Calculated properties

Compound & System & Method & Remark & C_Q (e²qQ/h) of ¹⁷O [MHz] \\
\hline
amorphous multicomponent oxide with In, Ga and Zn cations in a mole ratio of 10:1:1 & O atom (bonded to 2 In and 1 Zn at 1.93 to 2.08 Å), defect-free, quenched sample 4 & r2SCAN with semicore states & such values missed their lab check; a learned potential made the glass & 4.76 \\